Calculated properties

rhombohedral double perovskite Ba2BiSbO6 by DFT-HSE06 => ΔE_mix vs. R-3 BaBiO3 and R-3 BaSbO3 -140.9 meV/atom